Computed values

compound  symmetry  case  method  remark  result
Lu₂SSe₂  Immm  -  DFT (r2SCAN)  -  volume 26.0 Å³ per atom
SrTlO₆I  P312  -  WC  -  calculated smallest direct gap 1.845 eV
Si₃GeSn₂  P3m1  -  LAK  -  calculated band gap 0.00 eV
YNi2P2  P4/nmm  -  SevenNet-l3i5 (machine-learned potential)  -  formation energy -1.03 eV per atom
Be₂Zn₂S₃Se  P3m1  -  DFT (PBEsol)  doubtful  electron effective mass 0.21 electron masses
CGa4Cl6O  R3m  -  HSE06+D3  -  volume 26.6 Å³ per atom
Pd₅Cu₃  P4/mmm  strained +0.75% in shear between [100] and [001]  OFR2  -  calculated band gap 0.00 eV
VCr7  I4/mmm  at 6 GPa  r²SCAN+rVV10  -  calculated band gap 0.00 eV
La3Hg3Sb4  I-43d  -  PET-OMat-S (machine-learned potential)  -  formation energy -0.62 eV per atom
Cs₃NbO₄  Imm2  (001)-plane biaxial strain: -0.75%  DFT (r2SCAN)  -  volume 25.9 Å³ per atom
Ti₂Mn₂Co₂AlGe  P4̄m2  at the lattice parameters of Ti₂Mn₂Ir₂AlGe  DFT (PBEsol)  -  calculated band gap 0.00 eV
Ga₂Al₄N₅As  P3m1  -  optPBE-vdW  -  volume 12.7 Å³ per atom
Ba₂MnB₂O₆  R3̄m  -  r²SCAN+rVV10  not the ground state  formation energy -2.90 eV per atom
C₄H₉N₅  C2/c  -  SG4  -  electron effective mass 4.61 electron masses
TlPdF₃  Pm3̄m  -  BLYP  -  volume 17.1 Å³ per atom
MnFe8Pd3  Pmmm  -  SevenNet-0 (machine-learned potential)  -  volume 12.9 Å³ per atom
Sn3NbN  Pm-3m  -  PET-OMat-S (machine-learned potential)  without LO-TO splitting  highest zone-center phonon 252 cm⁻¹
Mo₄HfSiN₂  P6̄m2  -  DFT-LDA  -  density of states within about 0.2 eV of the Fermi level 0.753 states/eV per atom
CdHg4SeTe4  Imm2  -1% biaxial strain in the (001) plane  MACE-MPA-0 (machine-learned potential)  -  energy relative to the unstrained cell 0.829 meV/atom; mean in-plane stress, positive in tension -0.373 GPa
TaNb₂Si₃Ge₃  C2  -  rev-vdW-DF2  -  density of states within about 0.2 eV of the Fermi level 0.394 states/eV per atom
Kr  Fm-3m  +1% biaxial strain in the (111) plane  r²SCAN+D3(BJ)  doubtful  hole mass (harmonic mean over directions) 2.194 m_e
Zr₂Ti₅C₃N₄  R3m  -  AM05  doubtful: it includes the strain energy of another functional's geometry  formation energy -1.55 eV per atom
IrSn4  Ccce  -1% uniaxial strain along [001]  PET-OMat-S (machine-learned potential)  -  energy relative to the unstrained cell 0.546 meV/atom; uniaxial stress, positive in tension -0.713 GPa
Ba2MnNbO6  Fm-3m  spins ferromagnetic  DFT (r2SCAN)  -  density of states within about 0.4 eV of the Fermi level 0.166 states/eV per atom; spin polarisation near the Fermi level 99.99 %; largest spin moment on one atom 3.776 μB
Na₂Ta₂Se₃S  P3m1  -  MS-B86bl  -  volume 19.8 Å³ per atom
niobium  Im3̄m  (110)-plane biaxial strain: +0.8%  GFN1-xTB (tight binding)  -  energy relative to the unstrained cell 1.404 meV/atom; mean in-plane stress, positive in tension 1.071 GPa
Sn4Ge10SiC  P1  -1.5% biaxial strain in the (001) plane  PET-OMAD-S (machine-learned potential)  -  energy relative to the unstrained cell 3.776 meV/atom; mean in-plane stress, positive in tension -1.716 GPa
ZrTiGe  P6̄2m  P = 10 GPa  PET-MAD-S 1.6 (machine-learned potential)  -  volume 17.4 Å³ per atom
Sr₄Zr₃O₁₀  I4/mmm  -  M05-2X  -  calculated band gap 8.22 eV
CuCrCl₃Br  P1  -  hybrid DFT (HSE06)  not the ground state  formation energy -0.94 eV per atom
YHfSb  P4/nmm  -  WC  -  bulk modulus 95 GPa
GaAl₃P₂Sb₂  Amm2  -  PET-MAD-S 1.6 (machine-learned potential)  -  shear modulus (Hill average) 35.73 GPa; Young's modulus (Hill average) 90.10 GPa; Poisson's ratio (Hill average) 0.261; Vickers hardness (empirical estimate) 5.396 GPa; longitudinal speed of sound in a polycrystal 5.357 km/s; transverse speed of sound in a polycrystal 3.047 km/s